DFT results

The (001) face of monoclinic Cr2VTe4 (No. 12) (top layer Cr, then Te and, on the other side, top layer Te, then V) was studied in r2SCAN, where its mean surface energy equals 0.72 J/m² and its mean tensile surface stress averaged over directions equals 0.6 N/m. Within r2SCAN, a neutral O monovacancy in Rh2O3(III)-type In2O3 (8c site (0.21, 0.52, 0.88), under O-rich conditions) is found to have a formation energy of 3.93 eV. A Mo antisite on the Tm site in monoclinic TmMoO4F (No. 12) was studied in r2SCAN with HSE06 band edges (remark: further charges may be stable), where its emission width at 300 K (electron capture at charge +2) equals 0.63 eV. A Sm self-interstitial in rhombohedral SmOF was studied in DD-RSH-CAM (remark: 4f levels left out), where its transition level above valence band (0/-1) equals 6.74 eV and its transition level below conduction band (0/-1) equals 1.26 eV. Within HSE06, the (010) face of monoclinic AlVW2O8 (No. 13) (top layer 4 O, then AlV, from the bulk band edges) is found to have an ionization energy of 4.76 eV. The (100) face of body-centered tetragonal NbO2 (No. 88) (top layer O, then O and Nb, from the bulk band edges) was studied in r2SCAN, where its ionization energy equals 4.48 eV. Within r2SCAN, the (10-10) face of hexagonal ScRu6P4 (No. 187) (top layer 2 P, then Ru) is found to have a work function of 5.14 eV. The (001) face of triclinic C2H7GdO8S (No. 2) (top layer H, then H) was studied in r2SCAN+rVV10, where its computed gap at face equals 4.63 eV. Within HSE06, the Sc-Li pair (Sc_Mg–Li_Mg) in periclase (MgO) is found to have a binding energy (positive if they attract) (Li_Mg(0) + Sc_Mg(+1) → Li_Mg–Sc_Mg(+1)) of 0.17 eV and a binding energy (positive if they attract) (Li_Mg(-1) + Sc_Mg(+1) → Li_Mg–Sc_Mg(0)) of 0.53 eV. Within r2SCAN, the (001) face of orthorhombic YCoGe (No. 62) (top layer Y, then Ge) is found to have an outer atoms move out from slab middle (Y) of -0.10 Å. Within r2SCAN with HSE06 band edges, a C atom occupying a P lattice site in tetragonal BaSi2P2 (No. 105) is found to have a transition level above valence band (0/-1) of 0.21 eV and a transition level below conduction band (0/-1) of 1.12 eV. Within HSE06, the (21-32) face of trigonal SrCa2O3 (No. 164) (top layer SrCa2O3, then SrCa2O3, from the bulk band edges) is found to have an electron affinity of -0.19 eV. Within r2SCAN with HSE06 band edges, a F atom occupying a Se lattice site in cubic ordered Cd0.25Zn0.75Se (No. 215) (growth conditions giving the lowest defect formation energy) is found to have a formation energy with Fermi level in mid gap of 0.90 eV. Within r2SCAN, the (001) face of monoclinic V2Se (No. 12) (top layer VSe, then Se) is found to have a work function of 3.77 eV. The (101) face of tetragonal LaB2C2 (No. 127) (top layer La, then BC and, on the other side, top layer BC, then BC) was studied in r2SCAN, where its mean surface energy equals 1.70 J/m² and its mean tensile surface stress averaged over directions equals 1.0 N/m. Hf on Sn's site in HfSnS3 (Pnma) (in the growth that favours it most) was studied in r2SCAN+rVV10 with HSE06 band edges (remark: further charges may be stable), where its formation energy with Fermi level at valence band top (charge +2) equals 0.02 eV.